* zircon-type ZrSiO4, Zr vacancy complexed with a substitutional P impurity at the Si site, charge state -1: r2SCAN (remark: such values missed their lab check) ΔE_B(O 1s) relative to the perfect crystal (initial state, mean of 2 atoms 4.6 Å from the defect centre) -0.15 eV
* zinc-blende InP, substitutional Sn impurity at the In site complexed with a substitutional Be impurity at the In site, charge 0, Cs symmetry, local vibrational mode: the 4th highest of 6, in a phonon gap: r2SCAN (remark: its lab check passed, but had no case like this) harmonic vibrational frequency 248 1/cm
* the reaction Ru(chd)(CO)3* + O* → Ru(chd)(CO)2* + CO2* on Ru(10-15), chd: 1,3-cyclohexadiene: harmonic transition-state theory on rev-vdW-DF2 (remark: this method missed its lab check on barriers; the barrier may be far too high, as the path may not begin at the reactant's lowest pose; only an estimate, as no saddle converged) log10 of the forward rate coefficient in s⁻¹ per surface site at 200 °C, for unit coverages of the reactants -3.9, log10 of the forward rate coefficient in s⁻¹ per surface site at 300 °C, for unit coverages of the reactants -1.3, log10 of the forward rate coefficient in s⁻¹ per surface site at 400 °C, for unit coverages of the reactants 0.6, log10 k_b (s⁻¹ per site, unit coverages) at 300 °C -4.7
* α-Al2O3 (space group R-3c), substitutional Zr impurity at the Al site complexed with a substitutional Zr impurity at the Al site, most stable configuration of each charge state: HSE06 (remark: the supercell may bias an open shell's anisotropy; not checked against measurements) gradient of formation energy against tensile biaxial strain, (001) plane, charge +1, p-type limit (E_F at VBM) -577 meV/%, linear coefficient of E_f(ε) for uniaxial stress in the [100] direction, ε > 0 in tension, charge state +1, ε_F at the VBM -202 meV/%
* monoclinic ZrO2 (space group P21/c), Sr on Zr's site, net spin 1 μB at charge -1 and 0 μB at charge -2: r2SCAN + one-dimensional multiphonon theory with HSE06 coupling (remark: one charge is never the lowest (negative U); the host also self-traps holes; from an extrapolated curve; near or past the s-wave limit, so it only shows fast capture; such values missed their lab check badly, and real capture can be far faster) direct multiphonon hole capture cross-section at 300 K, charge state -2 5.4e-15 cm²
* gas-phase abstraction by CH3 from Cu(N,N'-dimethylacetamidinate), giving Cu(CH3NC(CH2)NCH3) + CH4, Me-amd: N,N'-dimethylacetamidinate: ωB97X-D3(BJ) Hirshfeld charge q(Cu) in the first product 0.38 e, newly formed C–H bond distance in product 2 1.10 Å, Mayer bond order between the newly bonded C and H atoms in the second product 1.00, Hirshfeld partial charge q(C) in the second product -0.17 e
* AlN(0001) with 0.75 F per top-layer Al atom, surface F atom (bonded to Al; accepting an H bond from O; level with the adsorbate-free surface's top heavy atom) beside intact adsorbed acetic acid, coverage = 1.00/nm2: r2SCAN on r2SCAN+rVV10 geometries (remark: the slab has an unscreened polarization field; a bond of the surface opens) net Bader charge of the fluorine atom in the ground state -0.83 e, Bader charge of F with the core hole (hole charge included) -0.02 e
* aqueous Ge–O cleavage reaction between F⁻ and Ge(OH)3-OSiH3 (a molecular model of the oxide of SiGe), 1 M etchant, 2 more waters treated explicitly, associative channel: LC-ωPBE-D3(BJ)/SMD//B3LYP-D4 (remark: this method missed its lab check) Gibbs free energy barrier at 25 °C (largest rise from the reactants or any preceding minimum) 55.9 kJ mol⁻¹, log10 of the per-bond transition state theory rate in s⁻¹ at 25 °C in 1 M etchant 3.0
* intermediate in the aqueous oxidation of the Ge-Ge bond of Ge(GeH3)2(OH)-GeH3 (a cluster model of germanium) by H2O2 with NH3, 3 further explicit waters, etchant at 1 mol/L, its parts already together, multistep oxidation; at this point: adduct: B3LYP-D4/C-PCM d(Ge–Ge) for the bond to the leaving group 2.447 Å
* In-Ga-Zn oxide (amorphous, 3:1:1 metal atomic ratio), In atom (bonded to 6 O; to 5 O without the defect; 2.64 Å from the defect) at interstitial H (charge +1; as a hydroxyl; nearest metals Zn at 2.3 Å, In at 2.6 Å, In at 2.6 Å, In at 2.6 Å and In at 3.0 Å): r2SCAN (remark: not checked against measurements; a learned potential made the glass; the structure isn't a minimum in HSE06; includes a lasting rearrangement of the glass; without the cell's charged background, about 0.2 eV higher per unit of positive charge; with the core hole its sign may differ) In 1s binding energy shift in the initial-state approximation, relative to the In mean in the pristine film -0.12 eV, initial-state chemical shift of the In 1s XPS binding energy from the same atom's defect-free value -0.50 eV
* O solute atom at the [001] symmetric tilt Σ5 (210) grain boundary in face-centred cubic Ag, site of lowest segregation energy, one solute atom per 0.75 nm²: r2SCAN smallest O-Ag spacing around the O solute 2.31 Å, O solute charge from Bader analysis -1.03 e, Voronoi volume of the O solute 12.8 Å^3
* reaction CoCp(CO)2* → CoCp(CO)* + CO* on Co/Si-terminated CoSi(100) precovered with 6.4 Cl per nm², periodic surface cell of 1.56 square nanometres: RPBE//rev-vdW-DF2 (remark: the surface itself rearranges; the layer rearranges into a higher form than its reference, and a lower one may exist; the barrier may be too high, as the path starts above the reactants' lowest state; the reactant is unbound in this method, so this means little) intrinsic activation energy of the surface step, from the adsorbed reactant 1.23 eV